Calculated properties

A full inhibitor layer of trichloro(propyl)silane (bound by Si(nPr)Cl3 → SiC3H7* + 3 Cl*) on clean (110) facet of W (1.48 nm² cell, 1.3 molecules per nm²) was studied in r²SCAN+rVV10, where its average Si-W distance in the surface bonds equals 2.63 Å, its average Bader charge on each molecule's largest adsorbed fragment equals -0.21 e and its change in the cell's dipole moment from the uninhibited surface (positive if its positive end points outward) equals 0.72 e Å.